Calculated properties

a mean-field microkinetic model on rev-vdW-DF2 (worse than guessing on published processes) run on thermal (plasma-free) ALD of Mo on Mo(110), MoO₂Cl₂ + Zn(C₂H₅)₂ chemistry, doses: 10 Pa for 2 s then 100 Pa for 10 s, with 5 s purges (remark: this model missed its lab check; saturation is unsure, as dense layers rebuild the surface; no growth of Mo, with solid MoO2 favoured; that may be false, as this functional puts deposition too far uphill) finished: net Mo growth per cycle at 300 °C = 0.00 atoms/nm²
optB88-vdW//r2SCAN+rVV10 run on clean W(110), reaction Hf(NMe2)4 → Hf(NMe2)3* + NMe2* (Hf(NMe2)4 = tetrakis(dimethylamido)hafnium) at a full inhibitor layer of iodoethane (bound by EtI → C2H4* + I* + ½ H2; 2.7 per nm²), 1.48 nm² cell (remark: not checked against measurements; the inhibitors move aside, over an unknown barrier) finished: reaction energy to the adsorbed products, relative to the separated reactants = -0.74 eV
r2SCAN with semicore states run on a-In–Ga–Zn–O with cation ratio In:Ga:Zn = 1:3:2, O atom (bonded to 3 In and 1 Ga at 1.84 to 2.41 Å), defect-free, quenched sample 3 (remark: such values missed their lab check; a learned potential made the glass) finished: C_Q (e²qQ/h) of ¹⁷O = -2.62 MHz
PBE0-D3(BJ)//ωB97X-D3(BJ) run on the gas-phase dissociation dmbd → CH3C(CH2)C(CH2)2 + H, parent molecule: 2,3-dimethyl-1,3-butadiene (remark: not checked against measurements) finished: energy required to break the bond at T = 0 K = 3.68 eV
r2SCAN run on amorphous InGaZnO4 (cooled at 270 K/ps), O atom (bonded to 3 In; to 3 In and 1 Ga without the defect; 2.08 Å from the defect) at an O vacancy (charge +2; the missing O was bonded to 3 In and 1 Ga; nearest metals In at 2.2 Å, In at 2.3 Å, Ga at 2.3 Å, In at 2.7 Å and In at 3.4 Å) (remark: not checked against measurements; a learned potential made the glass; the structure isn't a minimum in HSE06; without the cell's charged background, about 0.2 eV higher per unit of positive charge; with the core hole its sign may differ) finished: O 1s binding energy shift in the initial-state approximation, relative to the O mean in the pristine film = 0.29 eV, initial-state O 1s core-level binding energy shift relative to the same atom in the defect-free structure = 0.36 eV
rev-vdW-DF2 run on cyclo[CCHCHCHCH] adsorbed on Rh(111) precovered with 9.9 O per nm², 1.01 nm² cell (remark: this method missed its lab check on clean surfaces; the layer rearranges into a higher form than its reference, and a lower one may exist; the search may have missed a lower arrangement of the layer) finished: ΔE_f [CH₄(g)/H₂(g) reference] = 6.20 eV, adsorption energy relative to that on the clean surface (positive = destabilized) = 1.39 eV
ωB97M-V//r2SCAN+rVV10 run on (3-dimethylaminopropyl)dimethylindium adsorbed on hydroxylated wurtzite ZnO(0001), with 5.6 bridging OH per nm², coverage 0.92 per nm², intact (remark: not checked against measurements; partly dissociated, with a bond stretched by over 18%; the slab has an unscreened polarization field; a bond of the surface opens) finished: adsorption energy, defined as E(adsorbate/surface) − E(surface) − E(free adsorbate) = -1.95 eV
RPBE run on adsorbed OH on bare Ni(111), coverage 1.20 per nm², intact (remark: the same calculation in r2SCAN+rVV10 missed its lab check) finished: adsorption energy, defined as E(adsorbate/surface) − E(surface) − E(free adsorbate) = -2.86 eV
HSE06 run on zinc blende SiGe (F-43m), Hg replacing Si, an ordered alloy, net spin 1 μB at charge -1 and 0 μB at charge -2 finished: (-2/-1) level relative to the valence band maximum = 0.62 eV, (-2/-1) level's depth below the conduction band minimum = 0.47 eV
PBE0-D3(BJ)//ωB97X-D3(BJ) run on reactant complex of the gas-phase abstraction Ru(C6H6)(chd) + OH → Ru(cyclo[CH2CHCHCHCHCH])(C6H6) + H2O, doublet; chd: 1,3-cyclohexadiene (remark: not checked against measurements) finished: enthalpy at 298 K with respect to the infinitely separated reactants = -136.6 kJ/mol
scalar-relativistic LDA run on an isolated pair of neutral Be and Se atoms, lowest electronic state found, relative to the separate atoms (remark: not checked against measurements) finished: interatomic potential at 0.1 Å = 9492.3 eV, interatomic potential at 0.125 Å = 6581.0 eV, interatomic potential at 0.15 Å = 4758.2 eV, interatomic potential at 0.2 Å = 2708.2 eV, interatomic potential at 0.25 Å = 1690.1 eV, interatomic potential at 0.3 Å = 1137.6 eV
HSE06+D3(BJ)//r2SCAN+rVV10 run on Ta6/MoS₂ monolayer, freestanding, with 1 in 16 top S atoms vacant, lowest form found, unreacted with the surface (remark: the same calculation in r2SCAN+rVV10 missed its lab check; rests on an intact structure that is metastable against reacting with the surface) finished: binding energy per atom relative to free atoms (positive = bound) = 6.18 eV
HSE06 run on Ta at the W site of a free-standing 2H-phase Janus WSSe monolayer finished: charge state with the lowest formation energy at midgap E_F = -1 e, upper end of the range of stable charges = 0.00 e, most negative stable charge state = -1 e
scalar-relativistic r2SCAN run on isolated system of one neutral carbon atom and one neutral oxygen atom, lowest electronic state found, relative to the separate atoms (remark: not checked against measurements) finished: interatomic potential at 0.05 Å = 9976.2 eV, interatomic potential at 0.07 Å = 6393.5 eV, interatomic potential at 0.1 Å = 3843.1 eV, interatomic potential at 0.125 Å = 2712.6 eV, interatomic potential at 0.15 Å = 1993.5 eV, interatomic potential at 0.2 Å = 1168.4 eV
LDA run on perovskite compound CaTiO₃, (110) film at +2% biaxial strain, space group Pna21, pseudocubic axes a ≤ b, single domain at 0 K and fixed strain (remark: the same calculation in r2SCAN+rVV10 missed its lab check; the cell is polar, so this may be a frozen ferroelectric's response; r2SCAN+rVV10 overestimates undoped CaTiO3's permittivity) finished: lowest principal static dielectric constant = 105, intermediate principal static relative permittivity = 151, highest principal value of the static permittivity tensor = 154
r2SCAN run on GaP (F-43m), in tension along [111], other stresses relaxed finished: volumetric strain at a tensile strain of 1% = 0.7 %, volumetric strain at a tensile strain of 2.5% = 1.7 %, volumetric strain at a tensile strain of 5% = 3.5 %, volumetric strain at a tensile strain of 7.5% = 5.3 %, volumetric strain at a tensile strain of 10% = 7.4 %, volumetric strain at a tensile strain of 12.5% = 9.6 %